First-principles data

Formula & Case & Functional & Remark & Minimum Mg–O bond length [Å] & Longest Mg-O bond distance [Å] & Mg–F bond length to the adsorbate [Å] \\
\hline
pristine MgO(100) & surface Mg atom (bonded to 5 O, and to F of the adsorbate; level with the adsorbate-free surface's top heavy atom) beside intact adsorbed hexafluoroacetylacetone (enol), at a coverage of 0.71/nm² & r²SCAN+rVV10 & at best metastable, as a reacted form is lower; a bond of the surface opens & 2.01 & 2.28 & 2.26 \\